DFT results

With DFT-LDA, we obtain for Rh2AlB2 in I4/mmm a volume per atom of 10.7 Å³/atom.